Calculated properties

compound, symmetry, method, highest magnetic moment on any atom [Bohr magnetons], magnetization [T], ferromagnetic stabilization energy relative to the lowest competing magnetic order [meV per magnetic atom]
CrFeO3, #62, r2SCAN+U, 3.70, 0.00, -152